Computed values

Within DFT-r2SCAN, Fe₂Rh₅Si (space group P4/mmm) is found to have a shear modulus of 75 GPa and a Young's modulus of 201 GPa.
Bi₂O₂BrCl (space group P4/nmm) was studied in r2SCAN+D4, where its shear modulus equals 28 GPa and its Young's modulus equals 70 GPa.
Within r2SCAN+rVV10, CuSi₂P₃ (space group Cc) is found to have a shear modulus of 66 GPa and a Young's modulus of 165 GPa.
Within DFT-r2SCAN, Mn3Ru (space group Fm-3m) is found to have a shear modulus of 50 GPa and a Young's modulus of 132 GPa.
Within DFT-r2SCAN, ThO (space group Fm-3m) is found to have a shear modulus of 84 GPa and a Young's modulus of 218 GPa.
Within DFT-r2SCAN, Li3Cu2Al4 (space group P-3m1) is found to have a shear modulus of 65 GPa and a Young's modulus of 154 GPa.
Within DFT-r2SCAN, Pb3Zn2O8 (space group C2/m) is found to have a shear modulus of 39 GPa and a Young's modulus of 105 GPa.
Within DFT-r2SCAN, Heusler Ni₂MnSi is found to have a shear modulus of 40 GPa and a Young's modulus of 112 GPa.
Within DFT-r2SCAN, ScHfGe₄ (space group Amm2) is found to have a shear modulus of 72 GPa and a Young's modulus of 175 GPa.
Within DFT-r2SCAN, Na₄Sr₂MgSi₂N₆ (space group C2/m) is found to have a shear modulus of 56 GPa and a Young's modulus of 137 GPa.
Within DFT-r2SCAN, manganese(II) orthogermanate (Mn₂GeO₄) (space group Imma) is found to have a shear modulus of 60 GPa and a Young's modulus of 160 GPa.
Zr₅CuSb₃ (space group P6₃/mcm) was studied in DFT-r2SCAN, where its shear modulus equals 74 GPa and its Young's modulus equals 185 GPa.
Within r2SCAN+U, Cr₇(PO₄)₆ (space group P1̄) is found to have a shear modulus of 69 GPa and a Young's modulus of 178 GPa.
Within DFT-r2SCAN, La3Al2 (space group Imm2) is found to have a shear modulus of 26 GPa and a Young's modulus of 66 GPa.
Within r2SCAN+rVV10, La₂ScSi₂ (space group P4/mbm) is found to have a shear modulus of 49 GPa and a Young's modulus of 120 GPa.
Within DFT-r2SCAN, Rh₃Ge₅ (space group P2₁/c) is found to have a shear modulus of 70 GPa and a Young's modulus of 181 GPa.
Within r2SCAN+rVV10, Y₃Al₂Sn₂ (space group Immm) is found to have a shear modulus of 48 GPa and a Young's modulus of 118 GPa.
Within DFT-r2SCAN, Hf₃Sb (space group I4̄) is found to have a shear modulus of 56 GPa and a Young's modulus of 147 GPa.
CoRuSe₄ (space group P2₁/c) was studied in DFT-r2SCAN, where its shear modulus equals 74 GPa and its Young's modulus equals 181 GPa.
LuTa3O9 (space group P21/m) was studied in DFT-r2SCAN, where its shear modulus equals 92 GPa and its Young's modulus equals 231 GPa.
CaZr₄O₉ (space group C2/m) was studied in DFT-r2SCAN, where its shear modulus equals 58 GPa and its Young's modulus equals 156 GPa.
B1 baria was studied in DFT-r2SCAN, where its shear modulus equals 37 GPa and its Young's modulus equals 96 GPa. Measurements on BaO (Fm-3m) find a shear modulus of 36.7 GPa (rock salt, 280 K, adiabatic, Hill average of single-crystal constants, ultrasonic pulse).
Within DFT-r2SCAN, PbPdBr6 (space group C2/c) is found to have a shear modulus of 7 GPa and a Young's modulus of 19 GPa.
Within DFT-r2SCAN, Y₂C₂Te (space group C2/c) is found to have a shear modulus of 39 GPa and a Young's modulus of 99 GPa.
Within DFT-r2SCAN, TiV₆Cr (space group Pm3̄) is found to have a shear modulus of 52 GPa and a Young's modulus of 141 GPa.
Within DFT-r2SCAN, V6AlSn (space group Pm-3) is found to have a shear modulus of 67 GPa and a Young's modulus of 169 GPa.
Within DFT-r2SCAN, ZnIn₂SeS₃ (space group P1) is found to have a shear modulus of 20 GPa and a Young's modulus of 52 GPa.
La5Ge5Si2 (space group C2/m) was studied in DFT-r2SCAN, where its shear modulus equals 37 GPa and its Young's modulus equals 93 GPa.
Within DFT-r2SCAN, NiCu₃ (space group Pm3̄m) is found to have a shear modulus of 59 GPa and a Young's modulus of 159 GPa.
MnP-type platinum monosilicide was studied in DFT-r2SCAN, where its shear modulus equals 76 GPa and its Young's modulus equals 202 GPa.
Sr₂V₃O₉ (space group Cc) was studied in r2SCAN+U, where its shear modulus equals 40 GPa and its Young's modulus equals 104 GPa.
Within DFT-r2SCAN, bismuth iron molybdate (Bi₃FeMo₂O₁₂) (space group C2/c) is found to have a shear modulus of 38 GPa and a Young's modulus of 99 GPa.